Computed values

A defect pair of Si replacing Ga and F at an interstitial site in wurtzite gallium mononitride (most stable geometry for each charge state) was studied in DFT (r2SCAN) (remark: not checked against measurements), where its V<sub>rel</sub> (q = 0) equals 2.4 Å³, its dE_f/dε for biaxial strain in the (001) plane, tension positive, q = 0 equals -44 meV/%, its dE_f/dε for uniaxial stress ∥ [100] (ε > 0 in tension, q = 0, min. over orientations) equals -20 meV/% and its dE_f/dε for uniaxial stress ∥ [100] (ε > 0 in tension, q = 0, max. over orientations) equals -12 meV/%.
A defect pair of F replacing O and H at an interstitial site in α-quartz silicon(IV) oxide (most stable geometry for each charge state) was studied in DFT (r2SCAN) (remark: the pair may not be bound; not checked against measurements), where its Ω<sub>rel</sub> for q = +2 with E<sub>F</sub> at the valence-band maximum equals -6.2 Å³, its relaxation volume for q = +2, E<sub>F</sub> at the CBM equals 23.7 Å³, its dE_f/dε_∥ ((001) biaxial strain, tension positive, charge state +2, E<sub>F</sub> = E<sub>VBM</sub>) equals 30 meV/%, its dE_f/dε for uniaxial stress ∥ [100] (ε > 0 in tension, q = +2, E<sub>F</sub> = E<sub>VBM</sub>, min. over orientations) equals -13 meV/% and its max ∂E<sub>form</sub>/∂ε for [100] uniaxial stress, tension positive, maximum taken over orientations, charge state q = +2, ε<sub>F</sub> = VBM equals 51 meV/%.
Within DFT (r2SCAN), a defect pair of O replacing N and O replacing N in wurtzite aluminium nitride [#186] (most stable geometry for each charge state) (remark: the pair may not be bound; not checked against measurements) is found to have an Ω<sub>rel</sub> for q = +2 with E<sub>F</sub> at the valence-band maximum of -0.7 Å³, a relaxation volume for q = +2, E<sub>F</sub> at the CBM of 12.8 Å³, a dE_f/dε_∥ ((001) biaxial strain, tension positive, charge state +2, E<sub>F</sub> = E<sub>VBM</sub>) of 199 meV/%, a dE_f/dε for uniaxial stress ∥ [100] (ε > 0 in tension, q = +2, E<sub>F</sub> = E<sub>VBM</sub>, min. over orientations) of 67 meV/% and a max ∂E<sub>form</sub>/∂ε for [100] uniaxial stress, tension positive, maximum taken over orientations, charge state q = +2, ε<sub>F</sub> = VBM of 73 meV/%.
Zn on Ge's site in diamond-cubic Ge [Fd-3m] (in its lowest form at each charge) was studied in DD-r2SCAN, where its Ω<sub>rel</sub> for q = -2 with E<sub>F</sub> at the valence-band maximum equals 1.9 Å³, its relaxation volume for q = -2, E<sub>F</sub> at the CBM equals -13.6 Å³, its dE_f/dε_∥ ((001) biaxial strain, tension positive, charge state -2, E<sub>F</sub> = E<sub>VBM</sub>) equals -11 meV/% and its ∂E<sub>form</sub>/∂ε for [110] uniaxial loading with free lateral relaxation, tensile strain positive, charge -2, Fermi energy at the VBM equals -5 meV/%.
B on Si's site next to Sb on Si's site in diamond cubic Si [Fd-3m] (in its lowest form at each charge) was studied in hybrid DFT (HSE06), where its V<sub>rel</sub> (q = 0) equals -6.0 Å³, its dE_f/dε for biaxial strain in the (001) plane, tension positive, q = 0 equals 46 meV/%, its dE_f/dε for uniaxial stress ∥ [110] (ε > 0 in tension, q = 0, min. over orientations) equals 17 meV/% and its dE_f/dε for uniaxial stress ∥ [110] (ε > 0 in tension, q = 0, max. over orientations) equals 27 meV/%.
Within DD-r2SCAN, a defect pair of N replacing O and a missing In atom in indium gallium zinc oxide (InGaZnO<sub>4</sub>) [#10] (cation-ordered cell, minimum-energy defect configuration for every charge state) (remark: not checked against measurements) is found to have a V<sub>rel</sub> (q = 0) of 7.1 Å³.
Mg replacing Al in L12 scandium trialuminide [#221] was studied in RPBE (remark: not checked against measurements), where its relaxation volume equals 6.2 Å³, its (dE_f/dε_∥)_min over orientations, (001) biaxial strain, tension positive equals -53 meV/%, its upper bound over defect orientations of the formation energy change per unit tensile biaxial strain in the (001) plane equals -49 meV/%, its lowest slope of formation energy vs. tensile strain among defect orientations, uniaxial stress along [100] equals -22 meV/% and its rate of change of the formation energy with uniaxial-stress tensile strain along [100], highest value over orientations equals -19 meV/%.
Within DFT (r2SCAN), a defect pair of F replacing O and a missing O atom in beta-gallium sesquioxide (at the lowest point of the migration energy curve) (remark: the pair may not be bound; a rival form or path lies close; not checked against measurements) is found to have an Ω<sub>rel</sub> for q = +3 with E<sub>F</sub> at the valence-band maximum of 6.8 Å³ and a relaxation volume for q = +3, E<sub>F</sub> at the CBM of 28.5 Å³.
Within DFT-PBEsol, Li replacing Al in B2 nickel monoaluminide [#221] (remark: not checked against measurements) is found to have a relaxation volume of -1.7 Å³, a slope of the defect formation energy versus biaxial strain in the (001) plane (tensile positive) of 13 meV/% and a formation energy change per unit tensile strain under [100] uniaxial stress of 4 meV/%.
C at an interstitial site in Ni<sub>2</sub>Al<sub>3</sub> [#164] was studied in DFT (r2SCAN), where its relaxation volume V<sub>rel</sub> calculated with a supercell of 180 lattice sites equals 8.1 Å³, its distance from the point-defect atom to the closest nickel atom equals 1.83 Å and its net atomic charge of the C defect atom from Bader analysis equals -2.46 e.
Within DFT (r2SCAN), Hf on La's site next to a vacancy of La in hexagonal La2O3 [P-3m1] (in the lowest form on its migration path) (remark: a rival form or path lies close; not checked against measurements) is found to have an Ω<sub>rel</sub> for q = -2 with E<sub>F</sub> at the valence-band maximum of -2.5 Å³ and a relaxation volume for q = -2, E<sub>F</sub> at the CBM of -3.1 Å³.
B at an interstitial site in zinc-blende carborundum (at the lowest point of the migration energy curve) was studied in DFT (r2SCAN) (remark: not checked against measurements), where its Ω<sub>rel</sub> for q = +3 with E<sub>F</sub> at the valence-band maximum equals 1.9 Å³ and its relaxation volume for q = +3, E<sub>F</sub> at the CBM equals 0.6 Å³.